DFT results

[DD-PBE0 on HSE06 geometries] wurtzite aluminum nitride, Sc_Al–Li_Al, charge 0, spin 1, about Cs symmetry, nucleus: Al with 4 N at 1.87 to 1.91 Å, 1.91 Å from the atom with the most spin, mean of 2 alike: ²⁷Al nuclear quadrupole coupling constant (NQCC) = 5.87 MHz, local spin population from Voronoi analysis = 0.002 electrons